Calculated properties

Compound & Space group & Functional & E_surf [J/m^2] \\
\hline
Ga3OCl4 (110) & P-1 & r²SCAN+rVV10 & 0.14 \\
MgSi7C7 (11-20) & P3m1 & r2SCAN & 2.87 \\